Simulation summary

compound & symmetry & system & functional & remark & highest-frequency Γ mode without LO–TO splitting [cm^-1] \\
\hline
A15 IrV3 & Pm-3n & (111) in-plane biaxial strain of +2.4% & PET-OMAD-S (machine-learned potential) & without LO-TO splitting & 302 \\